Calculated properties

[binary-encounter-Bethe (BEB) theory on G0W0 levels//ωB97X-D3(BJ)] gaseous GaCpMe2, name: (cyclopentadienyl)dimethylgallium (remark: this method missed its lab check): maximum total electron-impact ionization cross section = 22.3 Å²